Computed values

SrPbO2 (P4mm) was studied in rVV10 (remark: doubtful: the cell and its end members may not have kept one structure), where its mixing energy relative to PbO and SrO in the P4/nmm structure equals -11.29 meV/atom.
Sr3PbO4 (I4mm) was studied in r2SCAN+rVV10 (remark: doubtful: the cell and its end members may not have kept one structure), where its mixing energy relative to PbO and SrO in the P4/nmm structure equals -10.40 meV/atom.